DFT results

[r2SCAN+D3(BJ)] rhombohedral Hf2Nb2VC5 in R-3m, no. 166, substitutional Mo impurity at the Nb site, on 1 of 8 sublattice sites: energy of substitution = 1.43 eV
[r2SCAN] Cd2SSe in Pm, In substituting for Cd (site 1 of 6), 1 in 12: energy of substitution = 0.92 eV
[vdW-DF3-opt2] β-TaNO in P21/c, no. 14, substitutional Zr impurity at the Ta site, on 1 of 8 sublattice sites (remark: doubtful: it includes the strain energy of another functional's geometry): energy of substitution = 0.33 eV
[r2SCAN] rhombohedral Ca3Au4 in R-3, no. 148, substitutional Ag impurity at the Au site (site 1 of 3), on 1 of 16 sublattice sites: energy of substitution = 0.99 eV
[SevenNet-l3i5+D3(BJ) (machine-learned potential)] keatite (silicon(IV) oxide), substitutional Zn impurity at the Si site (site 1 of 2), on 1 of 12 sublattice sites: energy of substitution = 8.81 eV
[GAM] cubic Ba2ZnSn in Fm-3m, no. 225, substitutional Sr impurity at the Ba site, on 1 of 16 sublattice sites: energy of substitution = -0.01 eV
[HSE06+D3(BJ)] Ge2S3Se in Cm, I substituting for Se, 1 in 6 (remark: doubtful: it includes the strain energy of another functional's geometry): energy of substitution = 0.85 eV
[PET-MAD-S 1.6 (machine-learned potential)] Hf5Rh4Zn in P4/mmm, Nb substituting for Hf (site 1 of 3), 1 in 20: energy of substitution = 1.19 eV
[LDA] orthorhombic Ca5Ge3O in Fmmm, no. 69, substitutional Co impurity at the Ge site (8-fold site), on 1 of 12 sublattice sites (remark: doubtful: it includes the strain energy of another functional's geometry): energy of substitution = 3.95 eV
[r2SCAN] triclinic SrMg2Bi2 in P-1, no. 2, substitutional Ca impurity at the Sr site, on 1 of 5 sublattice sites: energy of substitution = 0.47 eV
[PBEsol] orthorhombic La2CuGa4Al3 in C222, no. 21, substitutional In impurity at the Al site (5-fold site), on 1 of 9 sublattice sites: energy of substitution = 0.39 eV
[r2SCAN+SOC] MgSc3Ir2 in P4/mmm, Ca substituting for Mg, 1 in 4: energy of substitution = 0.73 eV
[PBEsol] monoclinic TiCo3 in C2/m, no. 12, substitutional Ta impurity at the Ti site (site 1 of 2), on 1 of 9 sublattice sites: energy of substitution = 0.06 eV
[r2SCAN+rVV10] orthorhombic nickel monosilicide (NiSi) in Pmmn, no. 59, substitutional Co impurity at the Ni site, on 1 of 16 sublattice sites (remark: doubtful: it includes the strain energy of another functional's geometry): energy of substitution = -0.05 eV
[PET-MAD-S 1.6 (machine-learned potential)] FrPtF6 in R-3m, Ag substituting for Pt, 1 in 4 (remark: doubtful: it relaxed to a cell whose proportions differ from the given one's by over 8%): energy of substitution = 3.44 eV
[MACE-MPA-0 (machine-learned potential)] CrTa2NbC4 in R3m, W substituting for Nb, 1 in 4: energy of substitution = 1.22 eV
[PBEsol] zinc orthosilicate phase II, substitutional Fe impurity at the Zn site, on 1 of 12 sublattice sites: energy of substitution = 1.65 eV
[LDA] cubic La2IrPd in Fm-3m, no. 225, substitutional Ni impurity at the Ir site, on 1 of 8 sublattice sites (remark: doubtful: it includes the strain energy of another functional's geometry): energy of substitution = 0.88 eV
[BEEF-vdW] tetragonal In3Ga2P4As in I-4m2, no. 119, substitutional Sn impurity at the In site (next to 2 As and 2 P), on 1 of 9 sublattice sites (remark: doubtful: it includes the strain energy of another functional's geometry): energy of substitution = 1.00 eV
[r2SCAN] orthorhombic Ba2Au3Ga4Ge in C222, no. 21, substitutional Cd impurity at the Ga site (site 2 of 3), on 1 of 12 sublattice sites: energy of substitution = 0.23 eV
[optB86b-vdW] rhombohedral Ta4W3 in R-3m, no. 166, substitutional Nb impurity at the Ta site (next to 5 Ta and 3 W), on 1 of 16 sublattice sites (remark: doubtful: it includes the strain energy of another functional's geometry): energy of substitution = -0.01 eV
[r2SCAN] BaPd3Ga2 in P6/mmm, Al substituting for Ga, 1 in 12: energy of substitution = -0.10 eV
[r2SCAN-L] HfNb3WC5 in R3m, V substituting for Hf, 1 in 4 (remark: doubtful: it includes the strain energy of another functional's geometry): energy of substitution = 1.66 eV
[r2SCAN+rVV10] tetragonal MnPt8 in I4/mmm, no. 139, substitutional Co impurity at the Pt site (next to 1 Mn and 11 Pt), on 1 of 24 sublattice sites (remark: doubtful: it includes the strain energy of another functional's geometry): energy of substitution = -0.11 eV